1. cubic Fe7Ir (space group Im-3m, cubic): r²SCAN site moments (Ir) 0.73 μB
2. orthorhombic CdCrSnS4 (space group Imma, orthorhombic): r²SCAN site moments (Cr) 2.63 μB, site moments (Sn) -0.10 μB
3. triclinic NaCrGe2Cl8 (space group P-1, triclinic): r²SCAN+U+rVV10 site moments (Cr) 2.72 μB
4. trigonal NiPdV2O8 (space group P-3m1, trigonal): r²SCAN+U site moments (Ni) 1.70 μB
5. monoclinic CeSbOS2 (space group P2_1/m, monoclinic): r²SCAN+rVV10 site moments (Ce) 0.76 μB
6. tetragonal VCrGa (space group I4mm, tetragonal): r²SCAN site moments (V) 1.84 μB, site moments (Cr) -2.13 μB, site moments (Ga) 0.05 μB
7. RbMnP2S7 (space group C2): r²SCAN+rVV10 site moments (Mn) 3.68 μB
8. rhombohedral Ni2MnFe3(PO4)6 (space group R3, rhombohedral): r²SCAN+U site moments (Mn) 2.58 μB
9. tetragonal CoPt4Zn (space group P4/mmm, tetragonal): r²SCAN site moments (Co) 2.26 μB
10. tetragonal Rb3Cu2F6 (space group I4/mmm, tetragonal): r²SCAN site moments (Cu) 0.43 μB
11. Fe3Ni2 (space group Immm): r²SCAN site moments (Ni) 0.84 μB [experimental value: Fe0.6Ni0.4 (alloy, Fm-3m): ordered moment 0.83 μB (polycrystal, for Ni, 298 K, disordered, neutron scattering)]
12. Ti5FeSb3 (space group P63/mcm): r²SCAN site moments (Fe) 2.51 μB, site moments (Sb) 0.04 μB
13. monoclinic Gd6H2C3O (space group C2/m, monoclinic): r²SCAN site moments (O) -0.05 μB
14. monoclinic Fe3PdP4 (space group Pm, monoclinic): r²SCAN site moments (Pd) -0.04 μB
15. orthorhombic CuNi3O6 (space group Cmmm, orthorhombic): r²SCAN+U site moments (Cu) 0.73 μB
16. hexagonal MnPtGa (space group P-62m, hexagonal): r²SCAN site moments (Mn) 3.96 μB, site moments (Ga) -0.08 μB
17. Na2CeInSe4 (space group P2/m): r²SCAN+rVV10 site moments (Ce) 0.95 μB
18. trigonal KAgNpBr6 (space group P-31c, trigonal): r²SCAN+U site moments (Np) 3.00 μB
19. trigonal VMo3Ga2C2 (space group P3m1, trigonal): r²SCAN site moments (V) 0.36 μB
20. rhombohedral HgIn2NpCl6 (space group R3, rhombohedral): r²SCAN+U site moments (Np) 2.89 μB
21. orthorhombic Rb2VS3 (space group Cmcm, orthorhombic): r²SCAN+rVV10 site moments (V) 0.99 μB
22. triclinic Li2MnCrF6 (space group P1, triclinic): r²SCAN+U site moments (Mn) 4.23 μB, site moments (Cr) -3.10 μB
23. monoclinic CsMnP2Se7 (space group C2, monoclinic): r²SCAN+rVV10 site moments (Mn) 3.88 μB
24. triclinic C20H34N6NiO4 (space group P-1, triclinic): r²SCAN+rVV10 site moments (Ni) 1.59 μB